Task: estimate the HSE06 result for a near-interface oxygen vacancy in the Al2O3/As-terminated GaAs(001) stack (2.5 Å into the amorphous Al2O3 from interface 1, the upper (001) face of GaAs terminated in arsenic, at a site bonded to 3 aluminum atoms) (remark: one site in one model; one charge is only metastable; a lower structure may be missing; this method missed its lab check).
Answer: thermodynamic charge-state transition energy (+2/0) measured from the valence band top of amorphous Al2O3 3.44 eV and CTL (+2/0) depth below the a-Al2O3 CBM 1.99 eV

Task: estimate the HSE06 result for interstitial C near the interface of Al2O3 on 4H-SiC(0001) (1.7 Å into the 4H-SiC from interface 2, the C face, (000-1), of 4H-SiC against Al2O3, bonded to 2 C at charge +2, bonded to 2 C + 1 Si at charge -2) (remark: one site in one model; includes a wider rearrangement of the stack; the defect moves or rebonds away from this site; not converged with the cell's size; this method missed its lab check).
Answer: thermodynamic charge-state transition energy (0/-1) measured from the valence band top of amorphous Al2O3 4.15 eV, CTL (0/-1) depth below the a-Al2O3 CBM 1.29 eV, defect level (-1/-2) above E_V of 4H-SiC 2.67 eV, thermodynamic charge-transition level ε(-1/-2) below the conduction-band minimum of 4H-SiC 0.47 eV, thermodynamic charge-state transition energy (-1/-2) measured from the valence band top of amorphous Al2O3 5.15 eV and CTL (-1/-2) depth below the a-Al2O3 CBM 0.29 eV

Q: What does TASK give for near-interfacial H_i defect in an a-Al2O3/a-SiO2 stack (distance to interface 2 = 4.3 Å, in a-SiO2, CN(O) = 1 at q = +1, CN(Si) = 1 at q = -1) (remark: one site in one model; its depth differs with its charge; the same calculation in HSE06 missed its lab check)?
A: The thermodynamic charge-state transition energy (+1/-1) measured from the valence band top of amorphous Al2O3 is 3.30 eV.